Calculated properties

At the optB88-vdW level, a neutral sulfur monovacancy (V_S) (site 3 of 4) in TaNb2WS8 (P-6m2) (48-atom supercell, referenced to the pure elements) (remark: doubtful: it includes the strain energy of another functional's geometry) shows a formation energy E_f of 2.69 eV.

According to PET-MAD-S 1.6 (machine-learned potential), a neutral zirconium-on-hafnium antisite (Zr_Hf) (site 2 of 4) in Hf4ZrS6Se4 (P3m1) (45-atom supercell, referenced to the pure elements) (remark: doubtful: it includes the strain energy of another functional's geometry) has a formation energy E_f of -0.01 eV.

According to rev-vdW-DF2, neutral lithium at an interstitial site (Li_i) in CaB2NbO6 (R-3) (40-atom supercell, referenced to the pure elements) (remark: doubtful: it includes the strain energy of another functional's geometry) has a formation energy E_f of 0.69 eV.

At the HSE06 level, a neutral oxygen monovacancy (V_O) (next to 1 Li and 2 Ti) in LiScTi2O6 (Pmc2_1) (40-atom supercell, referenced to the pure elements) shows a formation energy E_f of 5.95 eV.

According to PBEsol, a neutral cobalt monovacancy (V_Co) in CoPt2Ni2 (R3m) (35-atom supercell, referenced to the pure elements) has a formation energy E_f of 1.52 eV.

At the MACE-MPA-0 (machine-learned potential) level, neutral boron at an interstitial site (B_i) in Sr4TaTi3O12 (Im-3m) (40-atom supercell, referenced to the pure elements) shows a formation energy E_f of 5.20 eV.

At the BEEF-vdW level, a neutral sodium-on-gallium antisite (Na_Ga) in Na3GaI4 (I4/mmm) (32-atom supercell, referenced to the pure elements) (remark: doubtful: it includes the strain energy of another functional's geometry) shows a formation energy E_f of -1.78 eV.

At the TM level, a neutral nickel monovacancy (V_Ni) (site 2 of 3) in PdNi3Se6 (R3) (30-atom supercell, referenced to the pure elements) (remark: doubtful: it includes the strain energy of another functional's geometry) shows a formation energy E_f of 1.27 eV.

According to r2SCAN, a neutral Ni vacancy in ScNi4As2 (P42/mnm) (28-atom cell, from the pure elements) has a formation energy E_f of 0.70 eV.

At the r²SCAN+D3(BJ) level, a neutral fluorine monovacancy (V_F) (site 1 of 6) in Ag3SbF12 (P-1) (32-atom supercell, referenced to the pure elements) shows a formation energy E_f of 1.62 eV.

At the r2SCAN level, a neutral rhodium-on-aluminum antisite (Rh_Al) (site 4 of 4) in Rh2Ni5Al7 (P2/m) (28-atom supercell, referenced to the pure elements) shows a formation energy E_f of 2.22 eV.

At the SevenNet-l3i5+D3(BJ) (machine-learned potential) level, a neutral antimony monovacancy (V_Sb) (site 2 of 4) in Bi2Sb4Se4Te5 (P1) (30-atom supercell, referenced to the pure elements) shows a formation energy E_f of 0.95 eV.

According to HSE06, a neutral iridium-on-platinum antisite (Ir_Pt) in Mo3IrPtAl3 (R3) (32-atom supercell, referenced to the pure elements) (remark: doubtful: it includes the strain energy of another functional's geometry) has a formation energy E_f of -0.03 eV.

According to WC, a neutral Zn-on-Pt antisite in RhPt2Zn (Cmmm) (32-atom cell, from the pure elements) (remark: doubtful: it includes the strain energy of another functional's geometry) has a formation energy E_f of -0.12 eV.

At the PBEsol level, a neutral sodium monovacancy (V_Na) in sodium alanate (NaAlH4) (I4_1/a) (60-atom supercell, referenced to the pure elements) shows a formation energy E_f of 3.90 eV.

At the PBEsol level, a neutral lithium-on-phosphorus antisite (Li_P) in LiEuPSe4 (Ama2) (28-atom supercell, referenced to the pure elements) shows a formation energy E_f of -0.23 eV.